DFT results

formula  space group  system  method  result  experiment
CdSe  I-43m  -  LDA  computed smallest direct gap 0.928 eV  CdSe (α, P63mc): band gap 1.74 eV (298 K)
Rb$_4$CdAs$_2$  R-3m  lattice parameters set to K$_4$CdAs$_2$ values  HSE06  computed smallest direct gap 1.466 eV; hole mass (harmonic mean over directions) 1.623 m_e; shear modulus (Hill average) 7.54 GPa; Young's modulus (Hill average) 20.30 GPa; elastic constant C11 34.27 GPa; elastic constant C12 16.49 GPa  -
Al$_3$Ga$_4$N$_4$P$_3$  Imm2  +4.5% strain applied along the [010] axis  HSE06  computed smallest direct gap 0.781 eV  -
CoAsS  Pmn21  started as P21  HSEsol  computed smallest direct gap 1.714 eV  -
CaV$_2$O$_6$  C2/m  (001)-plane biaxial strain: -1.2%  DD-r²SCANH  computed smallest direct gap 5.478 eV  -
B7P4Sb3  R3m  -  rSCAN  computed smallest direct gap 1.164 eV  -
Rb2LiNF6  Fm-3m  -  DD-RSH-CAM  computed smallest direct gap 6.710 eV  -
Pb$_7$SSe$_5$Te  R3m  -1.5% strain applied along the [0001] axis  r2SCAN  computed smallest direct gap 0.655 eV  -
RaPtCl6  R-3m  +0.75% biaxial strain in the (0001) plane  MN12-SX  computed smallest direct gap 3.328 eV; median energy of the optical transitions 9.419 eV  -
C$_{10}$H$_6$Se$_2$  P-1  P = 1.5 GPa  HSE06+D3  computed smallest direct gap 2.989 eV; hole mass (harmonic mean over directions) 1.714 m_e  -
Cu4Cd2HfSnS8  Amm2  -0.8% uniaxial strain along [100]  HSE06  computed smallest direct gap 1.737 eV; energy relative to the unstrained cell 0.155 meV/atom; uniaxial stress, positive in tension -0.595 GPa  -
Pb$_2$MgSSe$_2$  I4mm  -  HSE06  computed smallest direct gap 1.557 eV  -